Computed values

Within r²SCANh, SrAl2P2 (space group P63/mmc) is found to have a theoretical E_gap of 0.80 eV.

Within HSE06, WTiAl10 (space group P312, no. 149) is found to have a theoretical E_gap of 0.00 eV.

Within PBE0, Cs2KLaF6 (space group Fm-3m, no. 225) is found to have a theoretical E_gap of 8.76 eV.

Within PBEsol, CdMg5S4Te2 (space group P3m1, no. 156) is found to have a theoretical E_gap of 1.01 eV.

Within HSE06, Sn3Si2C3 (space group Fmm2) (on the lattice of Ge3Si2C3) is found to have a theoretical E_gap of 0.00 eV.

body-centered tetragonal ZnO (+0.8% strain applied along the [001] axis) was studied in B1WC, where its theoretical E_gap equals 2.21 eV. In the lab, unstrained ZnO (phase not stated) shows a band gap of 3.4 eV (bulk, experimental value).

Within PBEsol, NaYAs2O7 (space group C2, no. 5) (+1% strain applied along the [100] axis) is found to have a theoretical E_gap of 3.70 eV.

Within HSE06, Zn2GaPN4 (space group I-4, no. 82) ((001) plane strained biaxially by +3%) is found to have a theoretical E_gap of 3.63 eV.